DFT results

DFT (PBEsol) run on Ga3RhBa (I4mm) finished: average DOS within approximately ±0.2 eV of the Fermi level = 0.603 states/eV per atom, Voigt–Reuss–Hill shear modulus = 25.16 GPa, Young's modulus E in the Hill approximation = 67.15 GPa, elastic stiffness coefficient c11 = 103.4 GPa, elastic stiffness coefficient c12 = 30.99 GPa, elastic stiffness coefficient c13 = 59.91 GPa
DD-RSH-CAM run on TiZrS6 (Pm), strained +1.8% in shear between [010] and [001] finished: theoretical energy gap = 1.65 eV
MGGAC run on Rh4Cr (I4/m) finished: magnetic moment = 0.35 Bohr magnetons per atom
r2SCAN meta-GGA run on Mg3Sr3Ca4Ba2 (C2/m) finished: mean interatomic distance between barium and its 13 nearest neighbouring atoms = 4.015 Å, mean interatomic distance between calcium and its 13 nearest neighbouring atoms = 3.973 Å
DFT (PBEsol) run on Al7Co (P2/m) finished: incompressibility = 103 GPa
DFT (PBEsol) run on TiSi3C4 (P3m1), +2.4% uniaxial strain parallel to [0001] finished: atomic volume = 11.1 A^3/atom
TPSS run on BeCsP (P6_3/mmc) finished: orientationally averaged effective hole mass (harmonic average) = 0.432 m0
r2SCAN meta-GGA run on Zn3MgS2Te2 (R3m) finished: E_form = -0.79 eV atom⁻¹